{"formula": "4H-SiC (space group P6₃mc) with 1.56% of the Si atoms replaced by V (7.6×10²⁰ cm⁻³)", "case": "neutral impurity under periodic boundary conditions, cubic-like (k) site surrounded by 4 C, site-symmetry group m (C_s), cell held at the undoped r2SCAN lattice, without spin-orbit coupling", "xc": "r2SCAN", "remark": "not checked against measurements; another form is close in energy, and other methods may prefer it", "computed mean energy of the lowest majority-channel V d in-gap level relative to the valence band top [eV]": 1.11, "computed bottom of the lowest majority-spin V d level in the gap (above the valence band edge) [eV]": 1.08, "computed upper edge of the lowest majority-spin V d impurity band in the gap above the valence band edge [eV]": 1.15, "filling of the lowest in-gap V d level (majority spin) [%]": 100, "share on V of the lowest majority-spin V d level in the gap [%]": 82}